* m-zirconia, (Ga_Zr–Ta_Zr) defect complex, charge +1, spin 1/2, about C1 symmetry, nucleus: Ta with 7 O at 1.95 to 2.26 Å, part of the defect, 4.1 Å from the atom with the most spin: HSE (remark: transition-metal guests' couplings missed their lab check; a lower, rearranged state exists; the PAW potential made test molecules' isotropic parts too large; the isotropic part lacks core polarization; in a test radical the isotropic part was over 25% off the all-electron value) principal ¹⁸¹Ta hyperfine value (smallest in size) 0.45 MHz, principal ¹⁸¹Ta hyperfine value (middle in size) 0.59 MHz, principal ¹⁸¹Ta hyperfine value (largest in size) 1.29 MHz